Calculated properties

At the PBEsol level, a neutral Zn-on-S antisite in H2ZnSO5 [C2/c] (36-atom cell) shows a M_tot per cell of 4 Bohr magnetons and a maximum atom-resolved spin moment of 0.803 Bohr magnetons.

At the r2SCAN level, a neutral I vacancy in a sheet of Ca2MnI6 (36-atom cell) shows a M_tot per cell of 19 Bohr magnetons and a maximum atom-resolved spin moment of 4.553 Bohr magnetons.

At the LDA level, Mn incorporated on the Sb sublattice (MnSb) (site 4 of 4) in Sb4Te3 [R-3m, no. 166] (dopant: Mn, 3.12%) (remark: doubtful: the moment doesn't fit the electron count, so bands are partly filled on this k-mesh) shows a M_tot per cell of 4.931 Bohr magnetons and a maximum atom-resolved spin moment of 4.035 Bohr magnetons.

According to PBEsol, Al incorporated on the Se sublattice (AlSe) in Cs2SeF2Cl4 [I4/mmm, no. 139] (substitution level 1/4) (remark: doubtful: the moment doesn't fit the electron count, so bands are partly filled on this k-mesh) has a M_tot per cell of 0.590 Bohr magnetons and a maximum atom-resolved spin moment of 0.062 Bohr magnetons.

According to vdW-DF2, N incorporated on the O sublattice (NO) in CaZrTeO6 [P312, no. 149] (substitution level 1/18) has a M_tot per cell of 1 Bohr magnetons and a maximum atom-resolved spin moment of 0.548 Bohr magnetons.

According to PBEsol, a neutral O interstitial in LaMnSbO6 [P312] (27-atom cell) has a M_tot per cell of 9 Bohr magnetons and a maximum atom-resolved spin moment of 2.486 Bohr magnetons.

At the PBEsol level, a neutral vacancy on the N sublattice (VN) (site 3 of 3) in K2FeCuC6N6 [P-1, no. 2] (32-site supercell) shows a M_tot per cell of 1 Bohr magnetons and a maximum atom-resolved spin moment of 0.488 Bohr magnetons.

At the PBEsol+D3(BJ) level, Sb substituting for Te (site 3 of 4) in Cd5ZnTe6 [R3] (1 in 12) (remark: doubtful) shows a M_tot per cell of 0.425 Bohr magnetons and a maximum atom-resolved spin moment of 0.142 Bohr magnetons.

According to r2SCAN, neutral interstitial Y (Y_i) in Y8CGe3Te4 [R-3m, no. 166] (32-site supercell) (remark: doubtful: the moment doesn't fit the electron count, so bands are partly filled on this k-mesh) has a M_tot per cell of 1.222 Bohr magnetons and a maximum atom-resolved spin moment of 0.187 Bohr magnetons.

At the HSE06 level, F incorporated on the C sublattice (FC) (9-fold site) in TiCrC [P-62m, no. 189] (substitution level 1/9) (remark: doubtful) shows a M_tot per cell of 9.015 Bohr magnetons and a maximum atom-resolved spin moment of 1.920 Bohr magnetons.

At the r2SCAN+D3(BJ)-ATM level, Hf incorporated on the vanadium sublattice (Hf_V) in wolframite-type InVO4 [P2/c, no. 13] (substitution level 1/4) shows a M_tot per cell of 1 Bohr magnetons and a maximum atom-resolved spin moment of 0.415 Bohr magnetons.

According to r2SCAN, Na incorporated on the Li sublattice (NaLi) in LiFeTi2O6 [R3, no. 146] (substitution level 1/4) (remark: not the ground state) has a M_tot per cell of 20 Bohr magnetons and a maximum atom-resolved spin moment of 4.022 Bohr magnetons.

At the MS1 level, Pb substituting for As in Rb2AsP2 [Fmmm] (1 in 6) (remark: doubtful: the moment doesn't fit the electron count, so bands are partly filled on this k-mesh) shows a M_tot per cell of 0.709 Bohr magnetons and a maximum atom-resolved spin moment of 0.120 Bohr magnetons.

At the PBEsol level, a neutral vacancy on the La sublattice (VLa) (site 2 of 2) in NaLa2NbO6 [R3, no. 146] (30-site supercell) shows a M_tot per cell of 3 Bohr magnetons and a maximum atom-resolved spin moment of 0.511 Bohr magnetons.

At the r2SCAN level, Hf incorporated on the Zn sublattice (HfZn) in chalcopyrite ZnSiAs2 (dopant: Hf, 10%) shows a M_tot per cell of 1.999 Bohr magnetons and a maximum atom-resolved spin moment of 0.808 Bohr magnetons.

At the r2SCAN level, Te incorporated on the Br sublattice (TeBr) (3-fold site) in Li2CaBr4 [C2/m, no. 12] (substitution level 1/20) shows a M_tot per cell of 1 Bohr magnetons and a maximum atom-resolved spin moment of 0.499 Bohr magnetons.